DFT results

Li2AgNp3S8 (R3m) | DFT-r2SCAN | saturation magnetization: 0.28 T
ErPd2In (Fm-3m) | DFT-r2SCAN | real part ε1 of the complex permittivity for 633 nm light: -7.9 | imaginary part of the dielectric constant at a wavelength of 633 nm: 4.8
C12H18N2O2 (C2/c) | r2SCAN+rVV10 | valence-band separation Ev1 − Ev2: 0.00 eV
IrSe2 (Pnma) | DFT-r2SCAN | ΔEf: -0.42 eV atom⁻¹